According to LDA, a film, in (11-20) orientation, of ordered Ga$_{0.25}$Al$_{0.75}$P$_{0.75}$As$_{0.25}$ (approximately 10 Å thick, indexed in the ordered unit cell, with Sb on the outermost As sites) has an electron affinity of 4.10 eV.
At the HISS+SOC level, monoclinic Ba$_{2}$Br$_{2}$HgO$_{2}$(010) in #12 (8.5-Å-thick slab) shows an electron affinity of 1.57 eV.
According to r2SCAN, cubic strontium calcium germanide SrCaGe(110) in #216 (5.2-Å-thick slab) has an electron affinity of 2.45 eV.
At the r2SCAN level, orthorhombic calcium tantalum nitride Ca$_{3}$TaN$_{3}$(001) in #63 (7.6-Å-thick slab) shows an electron affinity of 2.94 eV.
According to r2SCAN, monoclinic AsRuSe(110) in #14 (8.2-Å-thick slab) has an electron affinity of 4.83 eV.
At the PBEsol level, a film, in (11-20) orientation, of GeHgS (slab thickness of about 9 Å) shows an electron affinity of 4.37 eV.
At the rev-vdW-DF2 level, a sheet of Mo5Se9Te in Cm (1 layer) (remark: doubtful) shows an electron affinity of 4.11 eV.
According to HSE06, monoclinic Ge$_{2}$Sb$_{2}$SeTe$_{4}$(010) in #8 (8.9-Å-thick slab) has an electron affinity of 4.50 eV.